Calculations on Si_W⁰ in orthorhombic W₂MoSi₆ in #21 (36-atom cell) with PBE yield a computed HOMO-LUMO energy gap ΔEHL of 0.000 eV.
With B3LYP, we obtain for N_O (site 5 of 5) in rhombohedral Ag₂Nb₄O₁₁ in #161 (1 in 22) a computed HOMO-LUMO energy gap ΔEHL of 1.929 eV, a total magnetization of the cell of 1 μB and a maximum atom-resolved spin moment of 0.349 μB.
With PBE, we obtain for Ge_Ga in orthorhombic GaInAsSb in #25 (25% Ge) a computed HOMO-LUMO energy gap ΔEHL of 0.000 eV.
With MS2, we obtain for Ga_Sn (next to 3 Si and 1 Sn) in trigonal Sn₃Ge₄Si₅ in #156 (16.7% Ga) a computed HOMO-LUMO energy gap ΔEHL of 0.000 eV.